[MVS] BaSrMgS2I2 [Cmcm]: electron effective mass = 0.47 electron masses
[HLE17] Ti3Pt3GeSi2 [Imm2] (remark: doubtful): electron effective mass = 0.53 electron masses
[r2SCAN] CsCuF6 [R-3] (remark: doubtful): electron effective mass = 3.82 electron masses
[MGGAC] SiC [P3m1], (11-20)-plane biaxial strain: -1%: electron effective mass = 0.36 electron masses; vs lab value: unstrained SiC (alpha, wurtzite, P63mc): electron mass 0.6 m_e (300 K)
[HSE06] SbB3N4 [Cm]: electron effective mass = 0.51 electron masses
[r2SCAN] SrMg3PbN4 [Cm], +3% [001] uniaxial strain: electron effective mass = 0.17 electron masses
[OFR2] Cu2HgSiS4 [I-42m], under an applied pressure of 6 GPa: electron effective mass = 0.17 electron masses
[r2SCAN] wurtz-stannite MgCu2SiS4, (100)-plane biaxial strain: +0.75%: electron effective mass = 0.26 electron masses
[GLLB-SC] CaGa4O7 [C2/c], +1.5% axial strain along [010] at fixed cross-section: electron effective mass = 0.42 electron masses
[r2SCAN+rVV10] ZnGaAlS4 [I-4], (001)-plane biaxial strain: +1.2%: electron effective mass = 0.27 electron masses
[mTASK] C32H34N2O2S2 [P-1], under an applied pressure of 3 GPa (remark: doubtful): electron effective mass = 1.98 electron masses
[PBEsol] CsCaClBr2 [Cmcm]: electron effective mass = 0.69 electron masses